Calculations on tetragonal Sc₃In₂N₅ in I4/mmm, #139 with DFT-r2SCAN yield an atomic volume of 12.0 A^3/atom. With DFT-HSE06, we obtain for tetragonal LaPdGe₂Si in I4mm, #107 an atomic volume of 19.4 A^3/atom. With DFT-HSE06, we obtain for monoclinic Na₂CaCl₄ in C2/m, #12 an atomic volume of 26.5 A^3/atom. With DFT-PBEsol, we obtain for tetragonal Mg₂CuInS₄ in I4̄2m, #121 an atomic volume of 21.6 A^3/atom. With rVV10, we obtain for monoclinic germanium(II) oxide in P2₁/m, #11 an atomic volume of 16.3 A^3/atom. Calculations on monoclinic CdZnTe₂ in Cm, #8 with DFT-HSE06 yield an atomic volume of 32.0 A^3/atom. Calculations on rhombohedral Li₂TlBiBr₆ in R3̄, #148 with DFT-r2SCAN yield an atomic volume of 33.8 A^3/atom. With DFT-r2SCAN, we obtain for tetragonal NiSn₂ in I4/mcm, #140 an atomic volume of 18.8 A^3/atom. With DFT (LDA), we obtain for orthorhombic BaSrO₄ in Cmmm, #65 (biaxial ε∥ = +1%, (100) plane) an atomic volume of 14.5 A^3/atom. Calculations on tetragonal YGaN₂ in P4̄m2, #115 (uniaxial [100] strain of +0.5%) with DFT-r2SCAN yield an atomic volume of 14.7 A^3/atom. With DFT-r2SCAN, we obtain for tetragonal BaCo₂Ge₂ in I4/mmm, #139 an atomic volume of 19.6 A^3/atom. Calculations on tetragonal RuRh₃Al₄ in P4/mmm, #123 with HSE12 yield an atomic volume of 13.0 A^3/atom. Calculations on orthorhombic CaLaCu in Cmcm, #63 with DFT-r2SCAN yield an atomic volume of 31.0 A^3/atom. With MACE-MPA-0+D3(BJ) (machine-learned potential), we obtain for In4Se3S in R3m (+1% uniaxial strain along [11-20]) an atomic volume of 29.6 A^3/atom. Calculations on hexagonal Ti₃Ir₂PtAl₃ in P6̄2m, #189 with BLYP yield an atomic volume of 16.2 A^3/atom. With rev-vdW-DF2, we obtain for tetragonal Ti₃Rh₂Pt in P4/mmm, #123 an atomic volume of 14.9 A^3/atom. With r²SCAN+D3(BJ)-ATM+SOC, we obtain for LuAlCl6 in C2 an atomic volume of 25.5 A^3/atom. With DFT-PBEsol, we obtain for tetragonal EuAgSF in P4/nmm, #129 an atomic volume of 17.5 A^3/atom. With r²SCAN+SOC, we obtain for RuSi in Pnma an atomic volume of 13.4 A^3/atom. With r²SCAN+rVV10, we obtain for SrPbMg2O2S2 in P3m1 an atomic volume of 20.0 A^3/atom. With DFT-r2SCAN, we obtain for orthorhombic Ag₈CuNi in Cmmm, #65 (biaxial ε∥ = -1.5%, (001) plane) an atomic volume of 15.8 A^3/atom. With DFT-PBEsol, we obtain for monoclinic InB₃N₄ in Cm, #8 (biaxial ε∥ = +0.5%, (001) plane) an atomic volume of 8.6 A^3/atom. Calculations on rhombohedral Al₂PAs in R3̄m, #166 (biaxial ε∥ = +0.8%, (0001) plane) with revTPSS yield an atomic volume of 17.2 A^3/atom. Calculations on monoclinic CuAgGa₂Br₈ in C2, #5 (under 1.5 GPa) with DFT-PBEsol yield an atomic volume of 27.2 A^3/atom. Calculations on orthorhombic CrReFeAl in Pmmm, #47 with DFT-r2SCAN yield an atomic volume of 12.4 A^3/atom. With DFT-PBEsol, we obtain for tetragonal Sr₄SbPBr₂ in I4̄m2, #119 an atomic volume of 32.7 A^3/atom. Calculations on Mg2PtAg in Fm-3m with DFT-PBEsol yield an atomic volume of 16.4 A^3/atom. Calculations on monoclinic Sr₂AgIn₃ in Cm, #8 with MACE-MPA-0 (machine-learned potential) yield an atomic volume of 29.4 A^3/atom. With DFT-PBEsol, we obtain for monoclinic Sr₂SnS₃ in C2/c, #15 an atomic volume of 26.0 A^3/atom. With DFT-HSE06, we obtain for tetragonal In₂AsSb in I4̄2d, #122 an atomic volume of 31.6 A^3/atom. Calculations on cubic Co₂FeAl in Fm3̄m, #225 (uniaxial [111] strain of +1.5%) with DFT-HSE06 yield an atomic volume of 11.7 A^3/atom. With DFT-r2SCAN, we obtain for HfIn3 in Fmmm an atomic volume of 22.1 A^3/atom.